Fr2NiCl6 (space group Fm-3m) by r2SCAN -> calculated energy band gap 1.03 eV
IrPtSi(1 1 0) surface (space group F-43m), film thickness 11.9 Å by HSE06 -> calculated energy band gap 0.00 eV
InAlO3 (space group R3c) by HSE06 -> calculated direct gap E_g,dir 4.214 eV
luzonite Cu3AsS4, tin replacing sulfur (SnS), 1 of 16 replaced by r2SCAN -> lattice parameter a 5.297 Å, unit-cell edge length c 10.62 Å, avg. dopant–NN distance (4 neighbors) 2.638 Å, volume change per atom 2.727 %
Mg3Sc12Zr (space group P4/mmm), hafnium replacing scandium (HfSc) (site 2 of 5), 1 of 24 replaced by N12 -> D(E) averaged from about 0.4 eV below to about 0.4 eV above E_F 1.667 states/eV per atom
ScTa6Nb2 (space group Immm) by r2SCAN+D3(BJ)+SOC (remark: doubtful: it includes the strain energy of another functional's geometry) -> formation energy referenced to the I4/mmm phases of ScNb8 and ScTa8 4.966 meV/atom
K4ThO4 (space group C2/m), neutral potassium vacancy (VK) (5-fold site), 27 atoms per supercell, pure elements as reference by PBEsol -> E_f 2.73 eV
CdHg2Zn2S5(11-20) surface (space group R3m), film thickness 8.0 Å by HSEsol+SOC (remark: doubtful: it includes the strain energy of another functional's geometry) -> E_surf 0.32 J/m²
Mg2Hf2Pt3 (space group R-3m), tantalum replacing hafnium (TaHf), 1 of 8 replaced by PBEsol -> substitution energy E_sub 1.50 eV
ScSbSeTe2, bismuth replacing selenium (BiSe) in a sheet, 1 of 4 replaced by r2SCAN+rVV10 (remark: doubtful) -> electron work function 5.23 eV
Au5Al, (10-10) film, approximately 13 Å in thickness, {11-20}-oriented in the parent hexagonal frame, copper in place of the outermost gold by PBEsol -> average nearest-neighbor distance 2.628 Å, vertical height h between the lowest and highest atoms 10.72 Å, first-neighbor distance from a substitutional site to the film's host atoms 2.510 Å
TiMoAlN (space group P63mc), antimony replacing molybdenum (SbMo), 1 of 8 replaced by optB88-vdW -> D(E) averaged from about 0.4 eV below to about 0.4 eV above E_F 0.638 states/eV per atom
ZrTaIr2 (space group P4/mmm), neutral Zr-on-Ta antisite, 32-atom cell, from the pure elements by r2SCAN -> E_f -0.26 eV
PdAg2GaF6 (space group P-1) by r2SCAN+SOC (remark: doubtful: it includes the strain energy of another functional's geometry) -> enthalpy of formation -1.76 eV per atom
Mg2ZnSn5O8 (space group Pmm2) by r2SCAN+rVV10 -> density 5.278 g cm⁻³, average nearest-neighbor distance 2.056 Å, lattice parameter a 5.452 Å, unit cell dimension b 5.456 Å, unit-cell edge length c 8.837 Å, mean separation ⟨d⟩ between magnesium and its 4 closest neighbors 1.982 Å
CuAu-ordered CuAlSe2, nickel replacing copper (NiCu), 1 of 8 replaced by vdW-DF2 -> total spin moment m_s of the cell 1 Bohr magnetons, largest single-site spin moment (m_max) 0.575 Bohr magnetons